r2SCAN run on In6WO12 [#148] finished: Frohlich mass (hole) = 11 m_e, Frohlich mass (electron) = 0.27 m_e
r2SCAN run on cubic Hf3N4 [I-43d] finished: Frohlich mass (hole) = 0.80 m_e, Frohlich mass (electron) = 0.40 m_e
r2SCAN run on SrTaSbO6 [#163] finished: Frohlich mass (hole) = 5.7 m_e, Frohlich mass (electron) = 1.1 m_e
r2SCAN run on α-mercury sulfide finished: Frohlich mass (hole) = 1.4 m_e, Frohlich mass (electron) = 0.59 m_e
r2SCAN run on Mg3MoO6 [#146] finished: Frohlich mass (hole) = 2.8 m_e, Frohlich mass (electron) = 2.8 m_e
r2SCAN run on Ge2SeS [#11] finished: Frohlich mass (hole) = 1.1 m_e, Frohlich mass (electron) = 0.48 m_e